Calculated properties

formula; symmetry; system; theory; remark; result
MoRu6Co3; P3m1, No. 156; Au incorporated on the Ru sublattice (Au_Ru) (site 4 of 6), with 16.7% gold; r²SCAN; -; "N(E) within ~0.4 eV of EF 0.904 states/eV per atom; spin polarization near EF -17.84 %; net spin magnetic moment per cell 6.131 μ_B; largest on-site spin moment 1.973 μ_B"
1T-silicon ditelluride; -; -; rVV10; -; N(E) within ~0.4 eV of EF 0.543 states/eV per atom
Ta3Mo; P4/nmm, No. 129; neutral Mo monovacancy (V_Mo), calculated in a cell of 32 atoms; HSE; -; N(E) within ~0.4 eV of EF 0.858 states/eV per atom
BaZnIn4; Cmcm, No. 63; -; HSE12s; doubtful; N(E) within ~0.4 eV of EF 0.326 states/eV per atom
TiPt4S3Se7; P3m1, No. 156; neutral Se monovacancy (V_Se) (site 1 of 7), calculated in a cell of 45 atoms; rVV10; doubtful: the average over energy may be far from the value at the Fermi level itself, and can even change the other way; N(E) within ~0.4 eV of EF 0.352 states/eV per atom
Zr3MoRh2; P4/mmm, No. 123; neutral Rh monovacancy (V_Rh), calculated in a cell of 24 atoms; MS-PBEl; -; N(E) within ~0.4 eV of EF 0.775 states/eV per atom
YCu4Ga6; P-6m2, No. 187; Ge incorporated on the Ga sublattice (Ge_Ga) (12-fold site), 1 out of 18; HSE12s; -; N(E) within ~0.4 eV of EF 0.283 states/eV per atom
NbNiB; P-62m, No. 189; Hf incorporated on the Nb sublattice (Hf_Nb), 1 out of 9; SOGGA; doubtful: the average over energy may be far from the value at the Fermi level itself, and can even change the other way; N(E) within ~0.4 eV of EF 0.627 states/eV per atom
ScPd5Te; P4/mmm, No. 123; neutral Sc monovacancy (V_Sc), calculated in a cell of 28 atoms; r²SCAN; -; N(E) within ~0.4 eV of EF 0.345 states/eV per atom
Ta2NbB6; P-31m; neutral Ta vacancy, 27-atom cell; r²SCAN; -; N(E) within ~0.4 eV of EF 0.224 states/eV per atom
L12 AuCu3; Pm-3m; Si substituting for Cu, 1 in 24; GGA-PBEsol; -; N(E) within ~0.4 eV of EF 0.297 states/eV per atom
SrPdAuSn2; Cmme; -; GGA-PBEsol; -; N(E) within ~0.4 eV of EF 0.424 states/eV per atom